Calculated properties

Within TASK, WMoS₂Te₂ (R3m, no. 160) is found to have a calculated band gap of 0.3 eV.
GaAl₃P₂As₂ (Amm2, no. 38) (-0.8% biaxial strain in the (010) plane) was studied in hybrid DFT (HSE06), where its calculated band gap equals 1.9 eV.
Within DFT-PBEsol, SrAuSn₂Ge (strontium gold tin germanide) (I4mm, no. 107) is found to have a calculated band gap of 0.0 eV.
Within v2-sregTM, Nb3CoNi2Si3 (P3m1) (+1% biaxial strain in the (0001) plane, other dimensions held) is found to have a calculated band gap of 0.0 eV.